DFT results

With r2SCAN+rVV10, we obtain for O$_9$Sn$_4$Ta$_2$ [P3m1] a density of 6.82 g/cm³ and a cohesive energy of 5.81 eV/atom.
With r2SCAN+rVV10, we obtain for CsNaO$_6$Ru$_2$ [C2/m] a density of 4.46 g/cm³, an energy above competing phases of 25 meV/atom and a cohesive energy of 4.65 eV/atom.
With r2SCAN meta-GGA, we obtain for TiBN [Cmcm] a volume of 8 Å³ per atom.
With r2SCAN+U, we obtain for orthorhombic CaO$_3$Ti a density of 4.04 g/cm³ and an energy above competing phases of -31 meV/atom. Experiment gives it a density of 4.1 g/cm³ (orthorhombic).
With HSE06 hybrid DFT, we obtain for CsFeMn$_2$Se$_4$ [P2] a calculated least direct gap of 2.27 eV.
With r2SCAN+rVV10, we obtain for AuCsF$_3$ [I4/mmm] a volume of 20 Å³ per atom.
With r2SCAN+rVV10, we obtain for Cl$_4$MoNa$_2$ [P4/mmm] a density of 2.89 g/cm³, an energy above competing phases of 112 meV/atom and a cohesive energy of 3.56 eV/atom.
Calculations on Rh2O3 [Pbcn] with r2SCAN meta-GGA yield a volume of 10 Å³ per atom.